DFT results

When a N–N defect pair ($\mathrm{N_{i}}$–$\mathrm{N_{i}}$) in monoclinic HfO$_2$ (charge +1, spin 1/2, about C1 symmetry, nucleus: Hf with 7 O at 2.05 to 2.36 Å and 1 N at 2.31 Å, 3.35 Å from the atom with the most spin) is calculated with PBEsol on HSE06 geometries (remark: this charge is never the stable one; the isotropic part lacks core polarization), the isotropic ¹⁷⁷Hf hyperfine coupling a is 13.7 MHz and the axial ¹⁷⁷Hf hyperfine coupling b (A∥ = a + 2b) is 1.08 MHz.